Q: What does HSE06 on r2SCAN geometries give for a Zn atom (bonded to 4 O; 3.55 Å from the defect) at an O vacancy holding one H (charge +1; as H on metal; the missing O was bonded to 1 Ga and 2 Zn; nearest metals Ga at 1.7 Å, Zn at 2.0 Å, Zn at 2.1 Å, Ga at 3.0 Å and Zn at 3.4 Å) in a-GaZnO (Ga:Zn = 1:2) (remark: such values missed their lab check; a learned potential made the glass)?
A: The quadrupole coupling C_Q of ⁶⁷Zn is 19.7 MHz.

Task: estimate the DD-PBE0 on HSE06 geometries result for S on the O site in rutile SnO2 [P42/mnm, No. 136] (charge +1, spin 1/2, about C2v symmetry, nucleus: Sn with 6 O at 2.04 to 2.08 Å, 4.85 Å from the atom with the most spin, mean of 4 alike) (remark: this charge is never the stable one).
Answer: net spin on the atom (in its Voronoi cell) 0.000 electrons

Task: estimate the HSE06 hybrid DFT result for C_S in freestanding 1L WS2 (2H phase, biaxial strain ε = −2%) (remark: not checked against measurements).
Answer: formation energy when neutral (from graphite and α-S) 3.97 eV

Task: estimate the r2SCAN meta-GGA result for Si on Y's site next to Si on Y's site in cubic Y2O3 [Ia-3] (charge +2, C1 symmetry, local vibrational mode: the 7th highest of 8, mainly a stretch of O-Si) (remark: its lab check passed, but had no case like this).
Answer: harmonic wavenumber 735 cm-1, harmonic wavenumber (³⁰Si in place of ²⁸Si at both of the defect's Si) 730 cm-1 and harmonic wavenumber (¹⁸O in place of ¹⁶O at an O 1.69 Å from the defect's Si) 715 cm-1